According to LDA, cubic AlB3N4 (space group P-43m) (uniaxial [111] strain of -3%) has an energy relative to the unstrained cell of 14.29 meV/atom and a uniaxial stress, positive in tension of -22.10 GPa.
At the PBEsol level, Zn3PI3 (space group Pm) (-3.6% uniaxial strain along [100]) shows an energy relative to the unstrained cell of 7.490 meV/atom and a uniaxial stress, positive in tension of -2.333 GPa.